Simulation summary

According to r2SCAN+rVV10, the clean InP(110) surface after uptake of 1.4 N atoms/nm² (surface unit cell of 1.47 nm²) (remark: a rebuilt layer, which a real surface needn't reach; from a provisional projection; this coverage is unstable against its neighbours, or a lower structure was missed) has a mean ICOHP of the intact back bonds to P before the modification (surface In bonded to 1 N of the added atoms) of -4.61 eV and a mean ICOHP of the intact back bonds to P after the modification (surface In bonded to 1 N of the added atoms) of -4.75 eV.